magnesium oxide, Mg-site Na, charge -1 by DFT-r2SCAN (remark: such values missed their lab check) => initial-state contribution to the O 1s XPS binding-energy shift from the pristine crystal, averaged over 6 atoms 2.2 Å from the defect centre -0.87 eV
alpha-SnO (space group P4/nmm), Y on Sn's site next to Y on Sn's site, charge +2 by DFT-r2SCAN (remark: such values missed their lab check) => initial-state chemical shift of the oxygen 1s binding energy for one atom 0.9 Å from the centre of the defect, referenced to the perfect lattice -0.45 eV, initial-state chemical shift of the oxygen 1s binding energy for one atom 2.1 Å from the centre of the defect, referenced to the perfect lattice 0.33 eV, initial-state chemical shift of the oxygen 1s binding energy for one atom 3.0 Å from the centre of the defect, referenced to the perfect lattice 0.49 eV, initial-state chemical shift of the oxygen 1s binding energy for one atom 3.1 Å from the centre of the defect, referenced to the perfect lattice 0.28 eV, initial-state chemical shift of the oxygen 1s binding energy for one atom 3.3 Å from the centre of the defect, referenced to the perfect lattice 0.14 eV, initial-state chemical shift of the oxygen 1s binding energy for one atom 3.5 Å from the centre of the defect, referenced to the perfect lattice 0.34 eV
monoclinic hafnia (space group P21/c, #14), Hf-site Sn neighboring Hf-site Mg, charge -2 by DFT-r2SCAN (remark: such values missed their lab check) => initial-state O 1s BE shift vs. pristine bulk (one atom at 1.4 Å from the defect center, lower-valued of 2 distinct environments there) -0.71 eV, initial-state O 1s core-level shift (CLS, binding-energy scale) from pristine bulk for one atom in the shell 1.4 Å from the defect center, higher in value of the shell's 2 site classes -0.61 eV, initial-state chemical shift of the oxygen 1s binding energy for one atom 2.4 Å from the centre of the defect, referenced to the perfect lattice -0.89 eV, initial-state chemical shift of the oxygen 1s binding energy for one atom 2.5 Å from the centre of the defect, referenced to the perfect lattice -0.41 eV, initial-state O 1s BE shift vs. pristine bulk (one atom at 2.9 Å from the defect center, lower-valued of 2 distinct environments there) -0.82 eV, initial-state O 1s core-level shift (CLS, binding-energy scale) from pristine bulk for one atom in the shell 2.9 Å from the defect center, higher in value of the shell's 2 site classes -0.16 eV
hexagonal lanthana (space group P-3m1, #164), La-site Y neighboring La-site Ge, charge +1 by DFT-r2SCAN (remark: such values missed their lab check) => initial-state chemical shift of the oxygen 1s binding energy for one atom 1.1 Å from the centre of the defect, referenced to the perfect lattice 0.92 eV, initial-state chemical shift of the oxygen 1s binding energy for one atom 2.0 Å from the centre of the defect, referenced to the perfect lattice 0.93 eV, initial-state contribution to the O 1s XPS binding-energy shift from the pristine crystal, averaged over 2 atoms 2.7 Å from the defect centre 0.14 eV, initial-state contribution to the O 1s XPS binding-energy shift from the pristine crystal, averaged over 2 atoms 3.0 Å from the defect centre 1.04 eV, initial-state contribution to the O 1s XPS binding-energy shift from the pristine crystal, averaged over 2 atoms 3.2 Å from the defect centre 0.16 eV, initial-state chemical shift of the oxygen 1s binding energy for one atom 4.1 Å from the centre of the defect, referenced to the perfect lattice 0.23 eV
cubic Y2O3 (space group Ia-3), Ge on Y's site next to a vacancy of Y, charge -2, on the Y site with 6 O at 2.28 Å and the Y site with 6 O at 2.25 to 2.33 Å by DFT-r2SCAN (remark: such values missed their lab check) => initial-state chemical shift of the oxygen 1s binding energy for one atom 3.5 Å from the centre of the defect, referenced to the perfect lattice 0.71 eV, initial-state chemical shift of the oxygen 1s binding energy for one atom 3.8 Å from the centre of the defect, referenced to the perfect lattice -1.20 eV, initial-state chemical shift of the oxygen 1s binding energy for one atom 4.1 Å from the centre of the defect, referenced to the perfect lattice -1.23 eV, initial-state chemical shift of the oxygen 1s binding energy for one atom 4.2 Å from the centre of the defect, referenced to the perfect lattice -1.21 eV
hexagonal germania, Ge-site Y neighboring Ge-site Y, charge 0 by DFT-r2SCAN (remark: such values missed their lab check) => initial-state chemical shift of the oxygen 1s binding energy for one atom 0.7 Å from the centre of the defect, referenced to the perfect lattice -0.66 eV, initial-state chemical shift of the germanium 2p binding energy for one atom 2.1 Å from the centre of the defect, referenced to the perfect lattice 0.04 eV, initial-state chemical shift of the oxygen 1s binding energy for one atom 2.3 Å from the centre of the defect, referenced to the perfect lattice -0.97 eV, initial-state O 1s BE shift vs. pristine bulk (one atom at 2.4 Å from the defect center, lower-valued of 2 distinct environments there) -1.23 eV, initial-state O 1s core-level shift (CLS, binding-energy scale) from pristine bulk for one atom in the shell 2.4 Å from the defect center, higher in value of the shell's 2 site classes 1.83 eV, initial-state chemical shift of the oxygen 1s binding energy for one atom 3.2 Å from the centre of the defect, referenced to the perfect lattice -0.13 eV
β-gallium(III) oxide (space group C2/m, #12), Ga-site Ca neighboring Ga-site Be, charge 0, on the Ga site with 4 O at 1.84 to 1.87 Å and the Ga site with 6 O at 1.94 to 2.08 Å by DFT-r2SCAN (remark: such values missed their lab check) => initial-state chemical shift of the oxygen 1s binding energy for one atom 1.3 Å from the centre of the defect, referenced to the perfect lattice 2.01 eV, initial-state chemical shift of the oxygen 1s binding energy for one atom 1.8 Å from the centre of the defect, referenced to the perfect lattice -0.23 eV, initial-state chemical shift of the oxygen 1s binding energy for one atom 2.4 Å from the centre of the defect, referenced to the perfect lattice 2.38 eV, initial-state contribution to the O 1s XPS binding-energy shift from the pristine crystal, averaged over 2 atoms 2.6 Å from the defect centre -0.91 eV, initial-state chemical shift of the oxygen 1s binding energy for one atom 2.8 Å from the centre of the defect, referenced to the perfect lattice -0.44 eV, initial-state O 1s BE shift vs. pristine bulk (one atom at 3.3 Å from the defect center, lower-valued of 2 distinct environments there) -0.55 eV
HfSiO4 (space group I41/amd), Si on Hf's site next to Y on Hf's site, charge -1 by DFT-r2SCAN (remark: such values missed their lab check) => initial-state chemical shift of the oxygen 1s binding energy for one atom 1.2 Å from the centre of the defect, referenced to the perfect lattice 0.26 eV, initial-state chemical shift of the oxygen 1s binding energy for one atom 1.4 Å from the centre of the defect, referenced to the perfect lattice 0.23 eV, mean O 1s BE shift vs. defect-free bulk in the initial-state approximation (2 atoms 2.6 Å from the defect centre, lower-valued of 2 groups at this distance) -0.69 eV, average initial-state O 1s core-level shift (CLS, binding-energy scale) from pristine bulk for 2 atoms in the shell 2.6 Å from the defect center, higher in value of the shell's 2 environments 0.42 eV, initial-state chemical shift of the oxygen 1s binding energy for one atom 3.0 Å from the centre of the defect, referenced to the perfect lattice -0.52 eV, initial-state chemical shift of the oxygen 1s binding energy for one atom 3.1 Å from the centre of the defect, referenced to the perfect lattice 0.18 eV
monoclinic ZrO2 (space group P21/c), Mg on Zr's site next to Mg on Zr's site, charge -2 by DFT-r2SCAN (remark: such values missed their lab check) => initial-state chemical shift of the oxygen 1s binding energy for one atom 1.2 Å from the centre of the defect, referenced to the perfect lattice -1.09 eV, initial-state chemical shift of the oxygen 1s binding energy for one atom 1.9 Å from the centre of the defect, referenced to the perfect lattice 1.55 eV, initial-state chemical shift of the oxygen 1s binding energy for one atom 2.4 Å from the centre of the defect, referenced to the perfect lattice -0.80 eV, initial-state chemical shift of the oxygen 1s binding energy for one atom 2.7 Å from the centre of the defect, referenced to the perfect lattice -0.73 eV, initial-state chemical shift of the oxygen 1s binding energy for one atom 2.9 Å from the centre of the defect, referenced to the perfect lattice -0.64 eV, initial-state O 1s BE shift vs. pristine bulk (one atom at 3.0 Å from the defect center, lower-valued of 2 distinct environments there) -0.68 eV
α-Al2O3 (space group R-3c), Y on Al's site next to interstitial H, charge +1 by DFT-r2SCAN (remark: such values missed their lab check) => initial-state chemical shift of the oxygen 1s binding energy for one atom 2.8 Å from the centre of the defect, referenced to the perfect lattice 0.15 eV, initial-state chemical shift of the oxygen 1s binding energy for one atom 2.9 Å from the centre of the defect, referenced to the perfect lattice 0.55 eV, initial-state O 1s BE shift vs. pristine bulk (one atom at 3.4 Å from the defect center, lower-valued of 2 distinct environments there) 0.10 eV, initial-state O 1s core-level shift (CLS, binding-energy scale) from pristine bulk for one atom in the shell 3.4 Å from the defect center, higher in value of the shell's 2 site classes 0.41 eV, initial-state chemical shift of the oxygen 1s binding energy for one atom 3.5 Å from the centre of the defect, referenced to the perfect lattice 0.45 eV, initial-state chemical shift of the oxygen 1s binding energy for one atom 4.0 Å from the centre of the defect, referenced to the perfect lattice 0.53 eV
rhombohedral LAO (space group R-3c, #167), Al-site Si neighboring Al-site Mg, charge 0 by DFT-r2SCAN (remark: such values missed their lab check) => initial-state chemical shift of the oxygen 1s binding energy for one atom 3.7 Å from the centre of the defect, referenced to the perfect lattice 0.43 eV, initial-state chemical shift of the oxygen 1s binding energy for one atom 3.9 Å from the centre of the defect, referenced to the perfect lattice -0.38 eV
zircon-type ZrSiO4, Si-site P, charge -1 by DFT-r2SCAN (remark: such values missed their lab check) => initial-state chemical shift of the oxygen 1s binding energy for one atom 3.5 Å from the centre of the defect, referenced to the perfect lattice -0.13 eV, initial-state contribution to the O 1s XPS binding-energy shift from the pristine crystal, averaged over 2 atoms 3.6 Å from the defect centre -0.34 eV, initial-state chemical shift of the oxygen 1s binding energy for one atom 3.9 Å from the centre of the defect, referenced to the perfect lattice -0.43 eV, initial-state O 1s BE shift vs. pristine bulk (one atom at 4.6 Å from the defect center, lower-valued of 2 distinct environments there) -0.69 eV, initial-state O 1s core-level shift (CLS, binding-energy scale) from pristine bulk for one atom in the shell 4.6 Å from the defect center, higher in value of the shell's 2 site classes -0.49 eV